DFT results

La5Se4S(100) (I4/mmm), 4.2 Å thick film by HSE => DOS within ~0.2 eV of E_F 1.194 states/eV per atom
Ti2InN MAX phase(10-10), 5.3 Å thick film by HSE => DOS within ~0.2 eV of E_F 0.565 states/eV per atom